Calculated properties

crystal  symmetry  system  method  remark  result
Ruddlesden-Popper Sr3Ti2O7 with 1 K for Sr and 1 Ta for Ti in 2 formula units  -  lowest arrangement found, stress-free, space group Amm2, the ideal Ruddlesden-Popper cell's axes a ≤ b  r2SCAN+rVV10  this method missed its lab check; the cell is polar, so this may be a frozen ferroelectric's response  soft TO mode frequency for E ∥ a 112 cm-1; ω_soft (E ∥ b) 112 cm-1; frequency of the soft mode polarized along c 314 cm-1; relative weight of the soft mode in the phonon part of the permittivity (E ∥ a) 0.17; soft-mode fraction of the ionic dielectric tensor component ε_ion,bb 0.17; relative contribution of the soft mode to the lattice dielectric constant along c 0.29
non-crystalline Al2O3 with 7.2 surface OH groups per square nanometer  -  reaction OH* + aniline → NHPh* + H2O, 10 Pa gas pressure, 1.11 nm² cell  transition-state theory on r2SCAN+rVV10  not checked against measurements; one patch of a glass that a learned potential made; the slab has a lower form  Arrhenius desorption energy E_des of the gaseous product, T = 250 °C 0.51 eV; log10 of the pre-exponential factor for product desorption in s⁻¹ at 250 °C 15.7; decadic logarithm of the rate constant for release of the gaseous product from the surface in s⁻¹ at 250 °C 10.8
rutile TiO2/SnO2 (001) superlattice  -  2 + 2 cation planes per period, cell relaxed to zero stress, P-421m  r2SCAN+rVV10  not checked against measurements  computed band gap 2.22 eV
amorphous InGaO_x (In/Ga = 3/1)  -  Ga atom (bonded to 4 O at 1.82 to 1.89 Å), pristine, quenched model 3  r2SCAN  such values missed their lab check; a learned potential made the glass  gallium-71 quadrupolar coupling C_Q 21.1 MHz; asymmetry parameter η of the electric field gradient tensor 0.05
amorphous InZnO_x (In/Zn = 5/1)  -  O atom (bonded to 3 In; 3.38 Å from the defect) at an O vacancy (charge 0; the missing O was bonded to 3 In; nearest metals In at 1.9 Å, In at 2.5 Å, In at 2.5 Å, In at 3.1 Å and In at 3.3 Å)  r2SCAN  such values missed their lab check; a learned potential made the glass; it may ionize in a larger cell  ¹⁷O quadrupole coupling constant (C_Q) 7.89 MHz; asymmetry parameter η of the electric field gradient tensor 0.14
C  Fd-3m  in shear on (001) along [110], other stresses relaxed  RPBE  not checked against measurements; in r2SCAN an instability sets in before the peak  critical engineering shear strain at the stress peak 21 %
amorphous InGaZnO4 (cooled at 270 K/ps)  -  Zn atom (bonded to 4 O; 3.69 Å from the defect) at an O vacancy (charge 0; the missing O was bonded to 2 In, 1 Ga and 1 Zn; nearest metals Ga at 1.5 Å, Zn at 2.2 Å, In at 2.3 Å, In at 2.8 Å and Ga at 3.3 Å)  r2SCAN  such values missed their lab check; a learned potential made the glass  ⁶⁷Zn quadrupolar coupling constant C_Q 24.1 MHz; asymmetry parameter η of the electric field gradient tensor 0.72
Ti_Zr at the 180° domain wall on (010) in polar orthorhombic ZrO2 (space group Pca2_1)  -  tetragonal mode preserved across the wall, polar layers in registry, charge state 0, defect at (0, 0, 0) in the nonpolar parent cell, one defect per 54 Å² of wall, wall motion with O remaining inside its cation tetrahedron  r2SCAN+rVV10  not checked against measurements  energy barrier for the domain wall to step through the defect in the easier direction 0.033 eV; energy barrier for the DW to step through the point defect, hard direction of motion 0.093 eV; overall energy barrier for the domain wall to pass the defect, easier direction 0.260 eV; ΔE_barrier for the DW to pass the defect, overall, harder direction 0.261 eV; domain-wall motion barrier without the defect, for the same wall area 0.096 eV
1T-HfSe2 monolayer, free-standing, with one top-side Se point vacancy and one Ni atom  -  adsorbed from above  r2SCAN+rVV10  this method missed its lab check  Δz from the sheet mid-plane (positive upward) 1.40 Å
S-site-doped 2H-MoS2 (P63/mmc) with an atomic ratio As/(S + As) of 1% (3.7×10²⁰ cm⁻³)  -  bulk layered compound, periodic impurities in the neutral charge state, lattice vectors from r2SCAN+rVV10 before doping, SOC off  LAK on r2SCAN+rVV10 geometries  not checked against measurements  computed bandgap of the undoped material 1.080 eV
Cu  Fm-3m  Mo_Cu + H_i defect complex, cell with 108 lattice sites, defect–defect distance 4.04 Å, 1 bridging host atom, H 6-fold coordinated to Cu  PBEsol on rescaled r2SCAN geometries  not checked against measurements  pair binding energy (positive when binding is favorable) 0.044 eV
dissociation step *Rh(CH2CHCH2)3 → *Rh(CH2CHCH2)2 + *CH2CHCH2 on H/Rh(111) with 12.7 H atoms per nm² already on the surface  -  supercell area of 1.57 nm²  rev-vdW-DF2  this method missed its lab check on clean surfaces' barriers; DFT didn't follow the whole path  activation energy (Ea) relative to the adsorbed reactant state 0.24 eV
Ag(100) substrate with a pseudomorphic Fe coating  -  -  PBEsol  the same calculation in r2SCAN+rVV10 missed its lab check on wetting  formation energy per atom of monolayer 1 relative to the unstrained bulk metal (negative = wetting) 1.56 eV; energy per atom to add ML 2, referenced to strain-free bulk metal -0.11 eV; energy per atom to add ML 3, referenced to strain-free bulk metal 0.07 eV; Δγ = (EML/sub − E_sub − N E_bulk)/A 3.04 J m⁻²; monolayer binding energy per adatom, relative to atoms in vacuum, for the first ML (> 0 if bound) 4.10 eV; energy per atom to bury the first monolayer beneath the top substrate layer -0.57 eV
Ni adatom on free-standing O-doped 1H-MoSe2 monolayer (one upper-face Se replaced by O)  -  adsorbed from below  r2SCAN+rVV10  -  electrons lost by Ni according to Bader charge analysis 0.25 e; Hirshfeld atomic spin moment, Ni 0.00 μB; total magnetization 0 μB; closest Ni–Se distance 2.21 Å; closest Ni–Mo distance 2.58 Å
ZrSi2  Cmcm  Ge_Zr center  r2SCAN  not checked against measurements  E_f − E_f,min for Ge sites, Zr-rich limit bounded by zero native defect formation energy 4.89 eV; E_f − E_f,min for Ge sites, Si-rich limit bounded by zero native defect formation energy 0.19 eV; E_f − E_f,min for Ge sites at mid-range chemical potentials 2.54 eV
bare rutile TiO2(110)  -  ordered monolayer of the phosphonic acid C12H27O3P (R-PO(OH)2 → RPO3H* + H*, R = dodecyl, H* on a surface anion), 3.49 molecules per nm², 2 per cell  rev-vdW-DF2  this kind of calculation missed its lab check; sensitive to the slab's thickness; such changes were mostly too negative; protons moved, so the layer isn't quite the equation's product  ΔΦ (vacuum level shift, no band bending) -1.46 eV
Si0.5Ge0.5(100)(2×1) surface with one hydrogen atom bonded to each end of every dimer  -  N atom (bonded to 3 C; one of 2 alike) of intact adsorbed 1,3-dimethylimidazol-2-ylidene, θ = 0.82 nm⁻²  r2SCAN ΔSCF on r2SCAN+rVV10 geometries  one random arrangement of the alloy; at best metastable, as a reacted form is lower; a bond of the surface opens; less sure, as electrons probably drifted into a level that the hole pulls down  binding energy Eb of the nitrogen 1s level with respect to the vacuum level of the surface without adsorbates (calibrated to one measured line) 406.53 eV
the reaction Mo(C6H6)2* → Mo(cyclo[CCHCHCHCHCH])(C6H6)* + H* on Mo(110) precovered with 1.1 C6H6 per nm²  -  1.75 nm² cell  rev-vdW-DF2  this method missed its lab check on clean surfaces' barriers  activation energy (Ea) relative to the adsorbed reactant state 0.75 eV; ΔEa,app (covered − clean), with gas-phase reference states 0.37 eV
MgAl2O4 spinel  Fd-3m  interstitial Na  r2SCAN with HSE06 band edges  a lower state may be missing  maximum stable charge state, q_max 1 e; lowest stable charge state q 0.00 e
*SiIOCH3 → *SiOCH3 + *I on NbSi2(10-12) (Si-terminated)  -  -  RPBE//rev-vdW-DF2  not checked against measurements; the surface itself rearranges  ΔEr (each adsorbed species calculated separately) -1.10 eV
cyclo[CH(SiH2)CHCHCHCH] adsorbed on Si-terminated tetragonal MoSi2(112)  -  -  r2SCAN+rVV10//rev-vdW-DF2  the same calculation in rev-vdW-DF2 missed its lab check; the surface itself rearranges; some starts fell apart, so it may be short-lived  ΔE_form with SiH4, CH4 and H2 gases as the energy reference 4.67 eV
amorphous In-Zn oxide (In:Zn = 1:2)  -  In atom (bonded to 5 O; to 6 O without the defect; 2.39 Å from the defect) at an O vacancy (charge +2; the missing O was bonded to 4 In; nearest metals In at 2.1 Å, In at 2.2 Å, In at 2.4 Å, In at 2.8 Å and Zn at 3.0 Å)  LAK on r2SCAN geometries  such values missed their lab check, which had only other elements; a learned potential made the glass; includes a lasting rearrangement of the glass  C_Q(¹¹⁵In) -279 MHz
splitting of Si(OH)3-OH at its Si-O bond by HF2⁻ dissolved in water  -  3 added explicit waters, c(etchant) = 1 mol/L, along the associative path  LC-ωPBE-D3(BJ)/SMD//B3LYP-D4  this method missed its lab check  effective activation Gibbs energy at 25 °C (maximum rise above the lowest preceding minimum, reactants included) 55.4 kJ/mol; log10 of the reaction rate per bond in 1/s from the Eyring equation at 25 °C with 1 M etchant 3.1
decomposition of surface-bound N(CH3)2 to surface-bound CH3NCH2 and hydrogen adatom on Ru(0001)  -  -  harmonic transition-state theory on RPBE//rev-vdW-DF2  -  log10(k1/s⁻¹), forward step, T = 200 °C 9.1; log10(k1/s⁻¹), forward step, T = 300 °C 9.8; log10(k1/s⁻¹), forward step, T = 400 °C 10.3; log₁₀(k_−1/s⁻¹), reverse step, per site with θ = 1 for each reacting adsorbate, T = 300 °C 6.5